When a neutral Sr vacancy (site 1 of 2) in Sr3TiCr2O9 in P3m1 (45-atom cell, from the pure elements) is calculated with r2SCAN (remark: doubtful: it includes the strain energy of another functional's geometry), the ΔEf is 8.09 eV.